DFT results

ωB97M-V//ωB97X-D3(BJ) gives gaseous InMe2(NiPr2) (name: (diisopropylamido)dimethylindium) a cation relaxation energy (E_relaxed − E_neutral geometry) of -0.61 eV. ωB97M-V//ωB97X-D3(BJ) predicts that gaseous tBuOH (name: tert-butanol) has a cation relaxation energy (E_relaxed − E_neutral geometry) of -0.51 eV. ωB97M-V//ωB97X-D3(BJ) predicts that gaseous [ZnF2]2 (name: zinc difluoride dimer) has a ΔE_relax (cation, neutral geometry → rearranged cation geometry) of -0.52 eV and a change in anion energy upon optimization from the neutral structure (anion rearranges) of -1.12 eV. ωB97M-V//ωB97X-D3(BJ) predicts that gaseous VH (name: vanadium monohydride) has a cation relaxation energy (E_relaxed − E_neutral geometry) of -0.03 eV and an energy of the optimised anion relative to the vertically formed anion of -0.01 eV. ωB97M-V//ωB97X-D3(BJ) predicts that gaseous YHEt2 (name: diethylhydridoyttrium) has a ΔE_relax (cation, neutral geometry → rearranged cation geometry) of -0.89 eV. ωB97M-V//ωB97X-D3(BJ) predicts that gaseous CoCl(CO)2 (name: dicarbonylchlorocobalt) has a cation relaxation energy (E_relaxed − E_neutral geometry) of -0.50 eV. ωB97M-V//ωB97X-D3(BJ) predicts that gaseous V(NH2)2 (name: diamidovanadium) has a cation relaxation energy (E_relaxed − E_neutral geometry) of -0.31 eV. ωB97M-V//ωB97X-D3(BJ) predicts that gaseous NbO(OH) (name: hydroxooxoniobium) has a cation relaxation energy (E_relaxed − E_neutral geometry) of -0.16 eV. ωB97M-V//ωB97X-D3(BJ) gives gaseous Hf(OH) (name: hydroxohafnium) (remark: spin-contaminated) a cation relaxation energy (E_relaxed − E_neutral geometry) of -0.14 eV. ωB97M-V//ωB97X-D3(BJ) gives gaseous SiFCl3 (name: trichlorofluorosilane) a cation relaxation energy (E_relaxed − E_neutral geometry) of -0.47 eV. ωB97M-V//ωB97X-D3(BJ) predicts that gaseous SnOCl (name: chlorooxotin) has a ΔE_relax (cation, neutral geometry → rearranged cation geometry) of -1.63 eV and an energy of the optimised anion relative to the vertically formed anion of -0.46 eV. ωB97M-V//ωB97X-D3(BJ) predicts that gaseous Ni(CO)2(NH3) (name: amminedicarbonylnickel) has a cation relaxation energy (E_relaxed − E_neutral geometry) of -0.62 eV. ωB97M-V//ωB97X-D3(BJ) gives gaseous PCl4 (name: phosphorus tetrachloride) a cation relaxation energy (E_relaxed − E_neutral geometry) of -1.98 eV and an energy of the optimised anion relative to the vertically formed anion of -1.27 eV. ωB97M-V//ωB97X-D3(BJ) predicts that gaseous YOCl (name: chlorooxoyttrium) has a cation relaxation energy (E_relaxed − E_neutral geometry) of -0.50 eV and an energy of the optimised anion relative to the vertically formed anion of -0.09 eV. ωB97M-V//ωB97X-D3(BJ) predicts that gaseous Hf(OMe)4(CO) (name: carbonyltetramethoxohafnium) has a cation relaxation energy (E_relaxed − E_neutral geometry) of -0.88 eV. ωB97M-V//ωB97X-D3(BJ) predicts that gaseous BH2 (name: boron dihydride) has a cation relaxation energy (E_relaxed − E_neutral geometry) of -0.86 eV.